Calculations on Mg2Au3In [P4/mmm] with r²SCAN (remark: metallic, and in good metals electrons carry most of the heat) yield a bulk over shear modulus of 7.33, a longitudinal sound speed of 3.00 km/s, a transverse sound speed of 1.02 km/s, a mean sound speed of 1.16 km/s, a Debye temperature of 131 K and a minimum lattice thermal conductivity of 0.40 W/(m K).
Calculations on Os₃YRb₂O₁₂ [R-3m, no. 166] with r²SCAN yield a magnetisation of 0.075 T and a spin polarisation at Fermi level of 76 %.